Crystal & Symmetry & Method & Remark & Result \\
\hline
KGaBr$_{3}$ & P2$_{1}$/m & r2SCAN+rVV10 & - & nearest-neighbour Ga–Br distance 2.40 Å; nearest-neighbour K–Br distance 3.17 Å \\
Ca$_{3}$Ni$_{2}$Zn$_{9}$ & Immm & DFT-r2SCAN & metallic, and in good metals electrons carry most of the heat & K/μ 2.37; longitudinal elastic wave velocity (v$_{l}$) 4.29 km s⁻¹; transverse wave speed c$_{T}$ 2.23 km s⁻¹; average sound velocity 2.50 km s⁻¹; θ$_{D}$ 287 K; amorphous limit of the lattice thermal conductivity 0.73 W m-1 K-1 \\
Mg$_{3}$HfZr$_{2}$N$_{6}$ & C2/m & r2SCAN shifted to the HSE06 gap & - & n at 589 nm along the indicatrix axis 36° from the crystallographic c axis 2.68; refractive index n$_{b}$ at 589 nm 2.92; principal refractive index at 589 nm (48° from a) 2.93 \\
Ca$_{8}$Pt$_{2}$In & C2/m & DFT-r2SCAN & - & worst-axis resistivity scaling figure of merit ρ$_{0}$ × λ 34.4 ×10⁻¹⁶ Ω m² \\
Nb$_{6}$NiSn$_{2}$ & P$\bar{6}$2m & DFT-r2SCAN & - & λ$_{dip}$ (reflectance) 430 nm; minimum reflectance of the dip 49 % \\
Gd$_{2}$Hf$_{2}$O$_{7}$ & C2/m & DFT-r2SCAN & - & elastic constant C$_{46}$ 18.8 GPa \\
Hf3RhSi3 & Cmcm & DFT-r2SCAN & - & average QTAIM charge of Hf 1.47 e; average QTAIM charge of Rh -1.54 e; average QTAIM charge of Si -0.96 e \\
C$_{10}$H$_{11}$Cl$_{4}$CuN$_{3}$ & P$\bar{1}$ & r2SCAN+rVV10 & - & formation enthalpy -0.24 eV per atom \\
Na$_{2}$B$_{2}$S$_{7}$ & C2/c & r2SCAN shifted to the HSE06 gap & - & direct optical absorption onset E$_{onset}$ at 1 μm⁻¹ 3.80 eV; calculated absorption threshold measured from the band-gap energy 0.28 eV; direct optical absorption onset E$_{onset}$ at 10 μm⁻¹ 4.22 eV; 589 nm absorption coefficient due to k-conserving transitions 0.00 per μm; ideal solar cell efficiency for a 0.5 μm thick absorber with direct absorption only 0.3 % \\
La$_{2}$Ni$_{4}$SnGe$_{3}$ & P$\bar{4}$m2 & DFT-r2SCAN & - & average QTAIM charge of La 1.54 e; average QTAIM charge of Ni -0.45 e; average QTAIM charge of Sn 0.05 e; average QTAIM charge of Ge -0.44 e \\
Ti$_{6}$ON$_{2}$ & P$\bar{3}$1m & DFT-r2SCAN & - & ε$_{2}$^inter(0.5 eV) 17; ε$_{2}$^inter(0.75 eV) 31; ε$_{2}$^inter(1 eV) 30; ε$_{2}$^inter(1.25 eV) 23; ε$_{2}$^inter(1.5 eV) 22; ε$_{2}$^inter(2 eV) 21 \\
C$_{12}$H$_{14}$CdI$_{2}$N$_{2}$ & C2/c & r2SCAN+rVV10 & - & E above hull 132 meV per atom; E$_{coh}$ 4.62 eV per atom; mass per unit volume 2.46 g/cm³; spin-orbit-corrected formation energy per atom -0.137 eV per atom \\